Calculated properties

DFT-r2SCAN gives MoPdPt in Pmmm, orthorhombic a formation energy of -0.25 eV/atom.

DFT-r2SCAN predicts that Y₃MgZn₈ in R3m, rhombohedral has an interband ε2 (0.5 eV) of 133, an interband ε2 (0.75 eV) of 72, an interband ε2 (1 eV) of 46, an interband ε2 (1.25 eV) of 36, an interband ε2 (1.5 eV) of 30 and an interband ε2 (2 eV) of 20.

DFT-HSE06 predicts that Na₃Ho₂ScSe₆ in C2/m, monoclinic (remark: 4f levels left out) has a calculated band gap of 2.46 eV.

DFT-r2SCAN predicts that Heusler Au₂HfIn has an electrons per atom (filled shells, Au 5d) of 9.5, a band centre from the Fermi level (filled shells, Au 5d) of -5.67 eV, an electrons per atom (filled shells, Hf 5d) of 3.1, a band centre from the Fermi level (filled shells, Hf 5d) of -3.30 eV, an electrons per atom (filled shells, In 5s) of 1.2 and a band centre from the Fermi level (filled shells, In 5s) of -7.01 eV.

DFT-r2SCAN gives BaY₂Ni₄Ga₂ in C2/m, monoclinic a states at the Fermi level of 0.68 per eV per atom.

r2SCAN+rVV10 predicts that Rb₂TlHgCl₅ in Cmcm, orthorhombic has a field gradient Vzz (Rb) of -2.97 ×10²¹ V/m², a field gradient's asymmetry (Rb) of 0.38, a quadrupole coupling size (Rb) of 9.58 MHz, a highest NQR line (Rb) of 4.91 MHz, a field gradient Vzz (Tl) of 7.25 ×10²¹ V/m² and a field gradient's asymmetry (Tl) of 0.02.

r2SCAN+rVV10 predicts that PdSnSe₄ in C2/m, monoclinic has a bulk over shear modulus of 1.88, a longitudinal sound speed of 3.44 km/s, a transverse sound speed of 1.92 km/s, a mean sound speed of 2.14 km/s, a Debye temperature of 223 K and a minimum lattice thermal conductivity of 0.50 W/(m K).

DFT-r2SCAN predicts that Sr₂Pd₃Sn₄Ge in P4̄m2, tetragonal has a mean Bader charge (Sr) of 1.42 e, a mean Bader charge (Pd) of -0.93 e, a mean Bader charge (Sn) of 0.10 e and a mean Bader charge (Ge) of -0.45 e.

DFT-r2SCAN predicts that Ba₂LaRh in P4/nmm, tetragonal has a states at the Fermi level of 0.64 per eV per atom.

DFT-r2SCAN predicts that CeTh₂N₄ in Pbam, orthorhombic has an electrons per atom (filled shells, Ce 5d) of 1.7, a band centre from the valence band top (filled shells, Ce 5d) of -2.39 eV, an electrons per atom (filled shells, Ce 4f) of 1.0, a band centre from the valence band top (filled shells, Ce 4f) of -0.99 eV, an electrons per atom (filled shells, Th 6d) of 1.8 and a band centre from the valence band top (filled shells, Th 6d) of -2.50 eV.

DFT-r2SCAN gives LaMgPd₄Zn₂ in R3̄m, rhombohedral a states at the Fermi level per eV per atom of its element (La 5d) of 1.00, a states at the Fermi level per eV per atom of its element (La 4f) of 0.10, a states at the Fermi level per eV per atom of its element (Pd 4d) of 0.17 and a states at the Fermi level per eV per atom of its element (Zn 3d) of 0.009.

DFT-r2SCAN predicts that Ta₃O₈ in Pmma, orthorhombic has a states at the Fermi level of 0.24 per eV per atom.